Ti2TaAl3(010) (Cmmm, no. 65), film thickness 5.9 Å by HISS (remark: doubtful: it includes the strain energy of another functional's geometry) -> surface energy 1.99 J/m2
Y6Rh5Cu(010) (Cmmm, no. 65), film thickness 14.3 Å by PET-OMAD-S (machine-learned potential) -> surface energy 1.22 J/m2
RbAgF2(11-20) (R-3m, no. 166), film thickness 12.3 Å by GGA-PBEsol -> surface energy 0.13 J/m2
LaPd4Sn2(101) (I4/mcm, no. 140), film thickness 14.6 Å by HSE (remark: doubtful: it includes the strain energy of another functional's geometry) -> surface energy 1.18 J/m2